Computed values

reaction CH3C(CH2)C(CH3)CH3* → dmbd* + H* on Ru(10-11), dmbd: 2,3-dimethylbutadiene | optB88-vdW//rev-vdW-DF2 (remark: the same calculation in rev-vdW-DF2 missed its lab check) | Ea from the adsorbed reactant 0.23 eV
reaction Ir(EtCp)(cod)* → Ir(EtCp)* + cod* on Ir(111) precovered with 5.0 O per nm², 1.61 nm² cell, cod: 1,5-cyclooctadiene | optB88-vdW//rev-vdW-DF2 (remark: the same calculation in rev-vdW-DF2 missed its lab check on clean surfaces' barriers; the barrier may be too high, as the path starts above the reactants' lowest state; DFT didn't follow the whole path) | Ea from the adsorbed reactant 1.73 eV
the reaction C2H6* → C2H5* + H* on Rh(211) | optB88-vdW//rev-vdW-DF2 (remark: the same calculation in rev-vdW-DF2 missed its lab check) | Ea from the adsorbed reactant 0.53 eV | saddle-point energy with respect to the gaseous reactant 0.12 eV
CFO(ads) → CO(ads) + F(ads) on the W(110) surface | RPBE//rev-vdW-DF2 | Ea from the adsorbed reactant 0.30 eV
Ti(NH3)Br4* → Ti(HBr)(NH2)Br3* on N/Ti-terminated TiN(100) | rev-vdW-DF2 (remark: this method missed its lab check; further bonds break past the saddle) | Ea from the adsorbed reactant 1.44 eV
splitting of Mo(CO)2* into Mo(CO)* and CO* on the tetragonal MoSi2(112) surface with silicon as the outermost layer | optB88-vdW//rev-vdW-DF2 (remark: the same calculation in rev-vdW-DF2 missed its lab check) | Ea from the adsorbed reactant 1.56 eV
CHC(ads) → C2(ads) + H(ads) on the Mo(111) surface | RPBE//rev-vdW-DF2 | Ea from the adsorbed reactant 0.45 eV
Ta(NH)Cl2* dissociation into TaCl2* + NH* on the nitrogen-terminated (10-11) surface of ε-TaN | optB88-vdW//rev-vdW-DF2 (remark: the same calculation in rev-vdW-DF2 missed its lab check; the saddle has no imaginary mode on a rigid slab; the barrier may be far too high, as the path may not begin at the reactant's lowest pose) | Ea from the adsorbed reactant 0.96 eV
Al(CH3CH(CH2)CH3)_ads → Al_ads + CH3CH(CH2)CH3_ads on Al3Ti(110) (Al termination) | optB88-vdW//rev-vdW-DF2 (remark: the same calculation in rev-vdW-DF2 missed its lab check) | Ea from the adsorbed reactant 1.10 eV
BHCl(ads) → BH(ads) + Cl(ads) on the Cu(111) surface | r2SCAN+rVV10//rev-vdW-DF2 (remark: the same calculation in rev-vdW-DF2 missed its lab check) | Ea from the adsorbed reactant 0.43 eV
H atom transfer from adsorbed CH3CH2CH2CH2 to the Si-terminated Mo3Si(110) surface, leaving CH3CH2CH2CH* | RPBE//rev-vdW-DF2 | Ea from the adsorbed reactant 0.97 eV
the reaction SiClN(C(CH3)(NCH(CH3)2))(CH(CH3)2)* → SiN(C(CH3)(NCH(CH3)2))(CH(CH3)2)* + Cl* on Ni/Si-terminated NiSi(111) | r2SCAN+rVV10//rev-vdW-DF2 (remark: the same calculation in rev-vdW-DF2 missed its lab check; the surface itself rearranges) | Ea from the adsorbed reactant 0.31 eV